Calculated properties

NiCp(NO) adsorbed on Ni-terminated δ-Ni2Si(100) (axes b < a < c) precovered with 13.4 Si per nm², supercell area of 1.05 nm² by optB88-vdW//rev-vdW-DF2 (remark: the same calculation in rev-vdW-DF2 missed its lab check on clean surfaces; an adsorbed state may be short-lived) → ΔE_ads (negative for stable adsorption) -2.96 eV